- La2Co3 in P-3m1: r2SCAN meta-GGA volumetric mass density 6.44 g/cm^3, energy relative to the most stable decomposition products 13 meV/atom, energy of cohesion 4.44 eV per atom, density of states at the Fermi energy 0.76 per eV per atom
- La2MnVO6 in C2/m: r2SCAN+U volumetric mass density 6.39 g/cm^3, energy relative to the most stable decomposition products 10 meV/atom
- 1T-hafnium(IV) sulfide: r2SCAN+D4 ΔH_f -1.81 eV per atom
- Sr4CaO5 in R-3m: HSE06 hybrid DFT V/N 16.4 A^3/atom
- RbLiHfF6 in F-43m: r2SCAN meta-GGA rubidium p-band centre (occupied states only) -6.19 eV, energy of the F p band bottom relative to the Rb p band top 2.81 eV
- GdPd2Sn in Fm-3m: GGA-PBE max. atomic moment 6.97 Bohr magnetons, saturation magnetic polarisation J_s 0.00 T, abs((N_↑ − N_↓)/(N_↑ + N_↓)) at E_F 0.0 %, energy of the lowest non-ferromagnetic order relative to the ferromagnetic state -3 meV per magnetic atom
- BaMg2As2 in I4/mmm, element: Ba: PBEsol, harmonic PBEsol rms displacement of Ba along one axis at 298 K 0.135 angstrom
- Cu6TaVS8 in F-43m: r2SCAN meta-GGA ΔH_f -0.72 eV per atom
- Ac2SbI3 in Pc: r2SCAN+D4 (remark: the crystal is unstable) energy required to liberate iodine as a solid -0.27 eV per I atom
- Cs2PdBiAs in Ama2: HSE06 hybrid DFT calculated energy band gap 1.33 eV
- metaboric acid (HBO2) in R3: r2SCAN meta-GGA volumetric mass density 2.46 g/cm^3, energy relative to the most stable decomposition products 38 meV/atom, energy of cohesion 5.49 eV per atom; vs observed: HBO2 (I, cubic, P-43n): density = 2.486 g/cm³
- LiAuS in Cmme, gap: HSE06, wavelength: 589, thickness: 500: r2SCAN+rVV10 with independent particles and HSE06's gap, at 589 nm refractive index n at 589 nm (below the direct band gap) 2.68, optical birefringence at λ = 589 nm (provided ħω is below the direct bandgap) 0.431
- Cs4Cu2O3 in Imm2: GGA-PBEsol ΔH_f -0.97 eV per atom
- CeFeO3 in Pnma: GGA-PBE volumetric mass density 6.76 g/cm^3, energy relative to the most stable decomposition products 91 meV/atom, energy of cohesion 6.14 eV per atom; vs observed: density = 6.827 g/cm³ (perovskite, from unit-cell volume)
- CeNi4IrAs3 in Cmc21: GGA-PBE volumetric mass density 9.45 g/cm^3, energy relative to the most stable decomposition products 51 meV/atom, energy of cohesion 4.91 eV per atom, density of states at the Fermi energy 1.11 per eV per atom
- MnAlBO4 in Pnma: r2SCAN+U bulk elastic modulus 177 GPa